DFT results

[PBEsol] Th3P4-type Pa₃As₄, Bi dopant on an As site (Bi_As), 1 out of 16: electronic density of states near the Fermi level (within about 0.4 eV) = 1.664 states/eV per atom
[HSE06] Bi₂TiHf₃P₂ (#156): electronic density of states near the Fermi level (within about 0.4 eV) = 0.261 states/eV per atom, Hill shear modulus = 70.95 GPa, Hill-averaged Young's modulus = 177.9 GPa, C11 = 185.6 GPa, C12 = 75.72 GPa, C13 = 90.18 GPa